Simulation summary

compound, case, theory, remark, zero-point shift in the diffusion activation energy [eV]
excess sulfur atom in a-W2N, mean over cells, r2SCAN, "not checked against measurements; a site's energy may be too low, if the glass itself settled; the glass itself settled at a saddle, which makes this unsure; a cell of the glass isn't fully settled; the settled glass's own saddles weren't calculated, which makes the barrier unsure; a most stable site has a host atom moved to another place, and a lower one may have been missed; an unconverged hop may be higher; leaves out a cell with no converged saddle; a learned potential made the glass", -0.01